Within DFT-LDA, orthorhombic ordered FeSn<sub>0.25</sub>Ge<sub>1.75</sub> (space group Amm2, orthorhombic) ((100) biaxial strain, ε = -1%) is found to have a theoretical energy band gap of 0.0 eV.

rhombohedral ordered Cd<sub>0.4</sub>Zn<sub>0.6</sub>S<sub>0.6</sub>Se<sub>0.4</sub> (space group R3m, rhombohedral) was studied in B3LYP, where its theoretical energy band gap equals 2.2 eV.

Within GGA-PBE, HfTiN2 (space group Pmmn) (on the lattice of HfZrN2) is found to have a theoretical energy band gap of 0.0 eV.

cubic PbZrO3 (space group Pm-3m) (started as Pm-3m) was studied in GGA-PBE, where its theoretical energy band gap equals 2.3 eV.

Within DFT-LDA, orthorhombic YGaAlN<sub>3</sub> (space group Imm2, orthorhombic) is found to have a theoretical energy band gap of 1.5 eV.

Experimentally, SiC (α, P63mc) has a band gap of 3.03 eV (0 K). Within HSE06@PBE, 14H-silicon carbide is found to have a theoretical energy band gap of 2.8 eV.

AgCuAl2Se4 (space group I-4) was studied in HSE, where its theoretical energy band gap equals 2.2 eV.

Within GGA-PBE, hexagonal MoTaN<sub>2</sub> (space group P6<sub>3</sub>/mmc, hexagonal) is found to have a theoretical energy band gap of 0.0 eV.

Within HSE06@PBE, orthorhombic ordered Sn<sub>0.5</sub>Si<sub>0.5</sub>O<sub>2</sub> (space group Imm2, orthorhombic) is found to have a theoretical energy band gap of 4.6 eV.

orthorhombic TiZr<sub>2</sub>NbN<sub>4</sub> (space group Cmmm, orthorhombic) (at the lattice parameters of HfZr<sub>2</sub>NbN<sub>4</sub>) was studied in GGA-PBE, where its theoretical energy band gap equals 0.0 eV.

In experiments on unstrained RbCl (Fm-3m), the band gap is 8.3 eV. Within GLLB-SC, CsCl-type rubidium chloride ((110) biaxial strain, ε = +1%) is found to have a theoretical energy band gap of 9.4 eV.

Within HSE06@PBE, a sheet of GeTe is found to have a theoretical energy band gap of 1.2 eV.